First-principles data

| Compound | Symmetry | System | Method | Magnetic moment of In [μB] | Magnetic moment of Ni [μB] |
|---|---|---|---|---|---|
| metallic silver | Fm-3m | substitutional In-Ni pair (both on Ag sites), 108-site supercell, pair separation 4.12 Å, lattice-site separation 4.11 Å, 4 common host neighbors | r2SCAN | 0.00 | 0.00 |